DFT results

1. Li2Cu3Al (R-3m): r²SCAN crystallographic density Dx 4.56 g/cc, energy of cohesion 3.21 eV per atom, DOS(EF) 0.31 per eV per atom
2. alpha-calcium fluoride: r²SCAN crystallographic density Dx 3.22 g/cc, formation energy with respect to competing phases -1359 meV atom⁻¹, energy of cohesion 5.53 eV per atom; vs experimental value: density = 3.181 g/cm³ (fluorite, 293 K, X-ray density), cohesive energy = 370.6 kcal/mol (experimental atomization energy per formula unit)
3. ThCoNi4 (Cmmm): r²SCAN crystallographic density Dx 10.51 g/cc, formation energy with respect to competing phases 18 meV atom⁻¹, energy of cohesion 5.17 eV per atom, DOS(EF) 0.64 per eV per atom
4. V6BeP (Pm-3): GGA-PBE crystallographic density Dx 5.80 g/cc, formation energy with respect to competing phases 74 meV atom⁻¹, energy of cohesion 5.25 eV per atom, DOS(EF) 1.84 per eV per atom